DFT results

PET-OMat-S (machine-learned potential) gives TiVWFe7Co2 [Cm] a formation energy of -0.05 eV/atom.
r²SCAN gives the (110) surface of Nb3Ag2 [I4/mmm] (9.5 Å film) a surface energy of 1.77 J/m2.
GGA-PBEsol gives BaCa4Te2Se3 [Cm] a volume of 29.6 Å³/atom.
HSE12 predicts that the (010) surface of NaC [Immm] (13.5 Å film) has a calculated band gap of 4.79 eV.
r²SCAN predicts that the MgLaSn (100) surface [P4/nmm] (d_slab = 4.6 Å) has a mean distance to the nearest neighbour of 3.009 Å, a distance between the film's outermost nuclei of 2.616 Å and a shortest distance between two atoms of 2.915 Å.
evGW@r2SCAN predicts that neutral antisite sulfur on the selenium sublattice in WMo3S6Se2 [Imm2] (24 atoms per supercell) has a calculated widest gap near the Fermi level of 1.297 eV and a calculated gap between filled and empty levels of 1.297 eV.
HSE12s predicts that Mg2Sc3Ag [P4/mmm] has a density of states within about 0.4 eV of the Fermi level of 0.693 states/eV per atom.
HSE gives the (11-20) surface of In2CuAu3Sn3 [P3m1] (9.2 Å film) a work function of 4.35 eV.
PBEsol+SOC predicts that GdCuO2 [R-3m] has a magnetic moment of 1.74 μB/atom.
r²SCAN gives a neutral copper vacancy defect in A-site-ordered perovskite CaCu3Mn4O12 (40-atom supercell, referenced to the pure elements) (remark: doubtful: the cells may be in different spin or electronic states, so their differences needn't come from the stated change) a formation energy of 2.10 eV.
GGA-PBEsol gives chalcopyrite ZnGeP2 [I-42d] a calculated widest gap near the Fermi level of 1.070 eV and a calculated gap between filled and empty levels of 1.070 eV. Measurements on it find a band gap of 2.2 eV (chalcopyrite, 298 K).
HSE predicts that CoPd2 [C2/m] (remark: doubtful: it includes the strain energy of another functional's geometry) has a formation energy of -0.25 eV/atom.
BLYP gives the CaLa4Zn5 (101) surface [P4/mmm] (d_slab = 10.8 Å) (remark: doubtful: it includes the strain energy of another functional's geometry) a surface energy of 0.91 J/m2.
HSE predicts that the Mg2Pb2SnS5 (11-20) surface [R-3m] (d_slab = 5.9 Å) has an ionization potential of 4.35 eV.
HSE predicts that a zirconium atom occupying a tantalum lattice site in rhombohedral double perovskite Ba2BiTaO6 (1-in-4 replacement) (remark: doubtful: it includes the strain energy of another functional's geometry) has a substitution energy of 0.89 eV.
LDA+U gives Ti2GeO6 [P42/mnm] an electron effective mass of 1.11 m_e.
HSE predicts that a ruthenium atom occupying a copper lattice site in infinite-layer CaCuO2 (1-in-8 replacement) has a density of states within about 0.4 eV of the Fermi level of 0.136 states/eV per atom, a spin polarisation near the Fermi level of -69.84 % and a net spin moment of the cell of 3.342 μB.
PBEsol+DMFT predicts that Co4Fe4Pd3PtNi4 [C2/m] has a largest lasting moment of a d shell in the paramagnet of 2.539 μB and a largest instantaneous moment of a d shell of 2.763 μB.
HSE12s predicts that the (110) surface of Y2RuCo [Fm-3m] (7.1 Å film) has a density of states within about 0.2 eV of the Fermi level of 0.599 states/eV per atom, a spin polarisation near the Fermi level of -19.65 % and a largest spin moment on one atom of 1.912 μB.
r²SCAN predicts that a gold atom occupying a magnesium lattice site (site 3 of 3) in Ba2Mg4Sn3Ge [C222] (1-in-12 replacement) has a substitution energy of -0.04 eV.
r²SCAN predicts that a platinum atom occupying a palladium lattice site (site 1 of 4) in Fe2CoPd9 [P4/mmm] (1-in-36 replacement) has a substitution energy of -0.18 eV.
WC gives the Ag3Cd2BiO6 (010) surface [C2/m] (d_slab = 5.1 Å) an electron affinity of 5.11 eV.
r²SCAN gives the (010) surface of SiGe [P21/m] (7.8 Å film, hydrogen-capped) an electron affinity of 3.26 eV.
MACE-MPA-0 (machine-learned potential) gives BaSr2AlO [P4/mmm] an elastic Debye temperature of 274.9 K.